Calculated properties

r2SCAN ΔSCF run on amorphous phase of In-Ga-Zn-O with 4:1:1 cation stoichiometry, O atom (neighbours Ga at 1.88 Å (which has 4 O), In at 2.20 Å (5 O), In at 2.22 Å (6 O), In at 2.32 Å (6 O)), melt-quench model no. 7, without defects (remark: not checked against measurements; a learned potential made the glass) finished: core-level O 1s binding-energy shift (relative to its element's mean in the defect-free film) = 0.42 eV
PBEsol ΔSCF on r2SCAN+rVV10 geometries run on Pt(111), with a quarter layer of O in fcc hollows (2×2), O atom (in OH; bonded to H, and to Pt of the surface) of reacted acetic acid (split into C2H3O (on O and Pt) and OH (on Pt)), coverage 0.94 per nm² (remark: not checked against measurements; other products may be lower) finished: core-level O 1s binding-energy shift (relative to O bonded to H and C in gaseous AcOH, after adding the adsorbate-free surface's work function) = -4.79 eV
r2SCAN ΔSCF on r2SCAN+rVV10 geometries run on bare MgO(100) surface, O atom (bonded to C and Ti, and to Mg of the surface; one of 4 alike) of intact adsorbed Ti(OiPr)4, adsorbed at an areal density of 0.57/nm² (remark: not checked against measurements) finished: core-level O 1s binding-energy shift (relative to O bonded to C and Ti in gaseous Ti(OiPr)4) = -0.85 eV, initial-state part of the O 1s shift (relative to O bonded to C and Ti in gaseous Ti(OiPr)4) = -0.07 eV, final-state (screening) part of the O 1s shift (relative to O bonded to C and Ti in gaseous Ti(OiPr)4) = -0.78 eV
r2SCAN ΔSCF run on rutile GeO2 (P42/mnm), Ga on Ge's site next to a vacancy of O, charge -1, atom: O with 2 Ge at 1.86 to 1.87 Å and 1 Ga at 1.91 Å, 1.9 Å from the defect (remark: such values missed their lab check) finished: core-level O 1s binding-energy shift (relative to the perfect crystal) = -0.59 eV, initial-state part of the O 1s shift (relative to the perfect crystal) = -0.56 eV, final-state (screening) part of the O 1s shift (relative to the perfect crystal) = -0.03 eV
HSE06 ΔSCF on r2SCAN geometries run on monoclinic HfO2 (P21/c), Zr on Hf's site next to interstitial F, charge -1, atom: O with 2 Hf at 2.06 to 2.12 Å, 1 Zr at 2.10 Å, 1 F at 2.26 Å and 2 O at 2.46 to 2.65 Å, 2.1 Å from the defect (remark: such values missed their lab check) finished: core-level O 1s binding-energy shift (relative to the same site in the perfect crystal) = -0.61 eV, core-level O 1s binding-energy shift (relative to the mean over O's sites in the perfect crystal) = -0.87 eV
HSE06 ΔSCF on r2SCAN geometries run on amorphous phase of In-Ga-Zn-O with 1:2:1 cation stoichiometry, O atom (neighbours Ga at 1.87 Å (which has 4 O), Ga at 1.92 Å (3 O), Zn at 2.02 Å (4 O), In at 2.31 Å (6 O); 3.04 Å from the defect) at interstitial H (charge -1; as H on metal; nearest metals Ga at 1.5 Å, Zn at 2.3 Å, Ga at 3.1 Å, Ga at 3.2 Å and Ga at 3.2 Å) (remark: not checked against measurements; a learned potential made the glass; usually not the lowest form at this charge; without the cell's charged background, about 0.2 eV higher per unit of positive charge) finished: core-level O 1s binding-energy shift (relative to its element's mean in the defect-free film) = 0.77 eV
r2SCAN ΔSCF run on indium gallium oxide (amorphous, 1 In per 5 Ga), O atom (neighbours Ga at 1.81 Å (which has 4 O), Ga at 1.91 Å (4 O), Ga at 2.01 Å (6 O); 3.63 Å from the defect) at an O vacancy (charge 0; the missing O was bonded to 3 Ga; nearest metals Ga at 1.4 Å, Ga at 1.8 Å, Ga at 2.2 Å, Ga at 3.4 Å and Ga at 3.4 Å) (remark: not checked against measurements; a learned potential made the glass) finished: core-level O 1s binding-energy shift (relative to its element's mean in the defect-free film) = 0.15 eV
r2SCAN ΔSCF on HSE06 geometries run on Si(001)–HfSiO4 interface, O atom (bonded to 2 Si at 1.65 Å with an angle of 143°; 1.7 Å from the defect's centre; at the interface) at a Si dangling bond (backed by two Si and one O) (charge 0; spin moment 1 μB; 0.6 Å into the Si from the interface) in a stack (remark: atoms' shifts narrowly missed their lab check; one small model of the interface; the mean of any spin-split line) finished: core-level O 1s binding-energy shift (relative to the same atom without the defect) = -0.09 eV
r2SCAN ΔSCF on r2SCAN+rVV10 geometries run on fluorinated wurtzite ZnO(10-10), with 11.9 F per nm², O atom (bonded to C, and to Zn of the surface) of intact adsorbed HCOOH, coverage 0.75 per nm² (remark: not checked against measurements; the surface is metastable, as it has a lower form; at best metastable, as a reacted form is lower) finished: core-level O 1s binding-energy shift (relative to O bonded to C in gaseous HCOOH) = 0.32 eV, initial-state part of the O 1s shift (relative to O bonded to C in gaseous HCOOH) = 2.06 eV, final-state (screening) part of the O 1s shift (relative to O bonded to C in gaseous HCOOH) = -1.74 eV
PBEsol ΔSCF on r2SCAN+rVV10 geometries run on bare In0.5Ga0.5As(110) surface, O atom (bonded to H and C, and to Ga of the surface) of intact adsorbed MeOH, adsorbed at an areal density of 0.69/nm² (remark: not checked against measurements; the alloy is an ordered stand-in) finished: core-level O 1s binding-energy shift (relative to O bonded to H and C in gaseous MeOH) = -0.87 eV
r2SCAN ΔSCF run on gallium zinc oxide (amorphous, 1 Ga per 2 Zn), O atom (neighbours Ga at 1.88 Å (which has 4 O), Ga at 1.88 Å (4 O), Zn at 1.95 Å (4 O)), melt-quench model no. 5, without defects (remark: not checked against measurements; a learned potential made the glass) finished: core-level O 1s binding-energy shift (relative to its element's mean in the defect-free film) = 0.15 eV
PBEsol ΔSCF on r2SCAN+rVV10 geometries run on hydroxylated hexagonal La2O3(0001) (10.0 OH/nm²), surface O atom (bonded to H and 2 La, and to Al of the adsorbate; donating an H bond to O; 0.2 Å above the adsorbate-free surface's top heavy atom) beside the adsorbed product of the step O-H* + AlEt3 → O-AlEt2* + C2H6, adsorbed at an areal density of 0.83/nm² (remark: its lab check passed, but had no case like this; one of several forms of this termination; the surface is metastable, as it has a lower form; the substrate's O line converged slowly; the product may have lower forms; a little less sure, as it converged slowly) finished: core-level O 1s binding-energy shift (relative to the substrate's own line) = 2.71 eV
HSE06 ΔSCF run on amorphous SiO2 on amorphous InGaZnO4, O atom (bonded to 1 Ga at 1.92 Å, 2 Zn at 2.09 to 2.12 Å and 1 In at 2.17 Å; 2.8 Å from the defect's centre; 4.4 Å into the amorphous InGaZnO4 from the interface) at an O vacancy (charge 0; 2.2 Å into the amorphous InGaZnO4 from the interface) in a stack (remark: atoms' shifts narrowly missed their lab check; one small model of the interface) finished: core-level O 1s binding-energy shift (relative to the same atom without the defect) = -0.13 eV
HSE06 ΔSCF run on monoclinic HfO2(001) film on an amorphous SiO2 substrate, O atom (bonded to 2 Si at 1.63 to 1.66 Å with an angle of 118°; 5.2 Å from the defect's centre; 1.2 Å into the amorphous SiO2 from the interface) at an O vacancy (charge 0; 2.5 Å into the monoclinic HfO2 from the interface) in a stack (remark: atoms' shifts narrowly missed their lab check; one small model of the interface; includes this model's interface dipole) finished: core-level O 1s binding-energy shift (relative to the mean line inside the monoclinic HfO2 without the defect) = 1.25 eV